{"compound": "rutile SnO2", "space_group": "P42/mnm", "system": "interstitial Li, with the pure elements as reservoirs", "method": "rev-vdW-DF2 with HSE06 band edges", "remark": "a lower state may be missing; not checked against measurements", "formation energy (E_F = E_g/2) [eV]": -2.91, "energetically most favorable charge state, Fermi level halfway between VBM and CBM [e]": 1}
{"compound": "HfO2/SiO2 on Si0.75Ge0.25(001) strained to Si", "system": "O atom (bonded to 1 Si at 1.61 Å and 1 Hf at 2.01 Å with an angle of 141°; 0.1 Å into the amorphous SiO2 from the SiO2/HfO2 interface nearest the channel's lower face) in a stack", "method": "HSE06 ΔSCF", "remark": "atoms' shifts narrowly missed their lab check; one small model of the interface; the alloy is an ordered stand-in", "O 1s BE shift (vs. mean line inside the a-SiO2 on top of the channel) [eV]": -1.34}
{"compound": "aqueous [Co(OH)4]²⁻", "system": "tetrahedral, quartet", "method": "ωB97M-V/SMD//B3LYP-D4 with 12 explicit outer waters", "mean total outer-water charge ⟨Q_IAO⟩ [e]": -0.84}
{"compound": "an isolated pair of neutral H and Bi atoms", "system": "lowest electronic state found, relative to the separate atoms", "method": "scalar-relativistic MP2", "remark": "not checked against measurements", "pair potential V(r) at r = 0.07 Å [eV]": 8885.3, "pair potential V(r) at r = 0.1 Å [eV]": 5054.0, "pair potential V(r) at r = 0.125 Å [eV]": 3443.8, "pair potential V(r) at r = 0.15 Å [eV]": 2451.6, "pair potential V(r) at r = 0.2 Å [eV]": 1368.9, "pair potential V(r) at r = 0.25 Å [eV]": 850.8}
{"compound": "the gas-phase dissociative ionization e⁻ + CoH(chd) → Co(chd)⁺ + H + 2 e⁻", "system": "chd: 1,3-cyclohexadiene", "method": "ωB97M-V//ωB97X-D3(BJ)", "remark": "not checked against measurements", "0 K thermochemical limit for the reaction [eV]": 8.78}
{"compound": "elementary step CCCC* → 2C2* on the Ir(211) surface", "method": "optB88-vdW//rev-vdW-DF2", "remark": "the same calculation in rev-vdW-DF2 missed its lab check", "E_TS − E_IS, with the adsorbed reactant as initial state [eV]": 0.72}
{"compound": "the aqueous oxidation of the Si-Si bond of Si(OSiH3)(SiH3)(OH)-SiH3 (a cluster model of silicon with oxygen) by H2O2", "system": "3 further explicit waters, etchant at 1 mol/L, an alternative to the lowest path found, multistep oxidation", "method": "ωB97M-V/C-PCM//B3LYP-D4", "remark": "this method missed its lab check", "effective activation Gibbs energy at 25 °C (maximum rise above the lowest preceding minimum, reactants included) [kJ mol⁻¹]": 105.4}
{"compound": "Si(100)-(2×1) with each dimer carrying OH on one atom and H on the other, OH always on the same side of the row", "system": "reaction O-H* + SiH2(NEt2)2 → O-SiH2(NEt2)* + HNEt2 (first ligand exchange), surface cell area 1.18 nm²", "method": "ωB97M-V//r2SCAN+rVV10 with a CCSD(T) cluster correction", "remark": "r2SCAN+rVV10 missed its lab check on barriers", "overall reaction barrier, maximum energy rise from any state to a subsequent state, including product desorption [eV]": 0.52}
{"compound": "short-circuited SrIrO3/BaTiO3/SrIrO3 (001) capacitor with a tetragonal P4mm film and IrO2-terminated electrodes", "system": "single-domain BaO-terminated slab, 17 cation layers thick, cubic perovskite SrIrO3 constrained to the slab's in-plane lattice, abrupt contacts", "method": "RPBE on r2SCAN+rVV10 geometries", "remark": "not checked against measurements; a band edge is near the Fermi level in r2SCAN+rVV10, so carriers may spill into the film", "normal component of the electric field within the film (negative if directed against the polarisation) [MV/cm]": -2.3}
{"compound": "perovskite-phase CaHfO3", "system": "(001) epitaxial film at a biaxial misfit strain of -1%, P21/m phase, pseudocubic axes chosen so that a ≤ b", "method": "r2SCAN+rVV10", "remark": "not checked against measurements", "unit-cell dimension a [Å]": 3.937, "cell parameter along the b axis [Å]": 3.937, "c lattice parameter [Å]": 4.005, "cell volume divided by the number of formula units [Å3]": 62.03, "mean interoctahedral B–X–B bond angle [deg]": 145.6, "maximum angular distortion of the unit cell from 90° [deg]": 1.9}
{"compound": "bare W(110) surface", "system": "MoCl5 adsorbed on a full inhibitor layer of dichlorodimethylsilane (bound by SiMe2Cl2 → SiC2H6* + 2 Cl*; 2.0 per nm²), less one molecule per cell,, 1.48 nm² surface unit cell", "method": "r2SCAN+rVV10", "remark": "the inhibitors move aside, over an unknown barrier", "shortest distance from the molecule's Cl to the surface's W [Å]": 2.44, "shortest distance from the molecule's Mo to the surface's W [Å]": 2.62, "Mo height of the precursor above the pristine layer's top heavy atom [Å]": -1.4, "total Bader charge of the adsorbed molecule [e]": -1.72}
{"compound": "amorphous Al2O3 with 7.2 OH groups/nm²", "system": "S atom (in F2S; bonded to 2 F, and to O of the surface) of reacted SF4 (split into F2OS (with O from the slab, with no bond to the surface), HF (with H from the slab, with no bond to the surface) and F (on Al)), θ = 0.90 nm⁻²", "method": "r2SCAN on r2SCAN+rVV10 geometries", "remark": "one small patch, and a learned potential made the glass; the surface is metastable, as it has a lower form; other products may be lower", "ground-state QTAIM charge of S [e]": 2.62}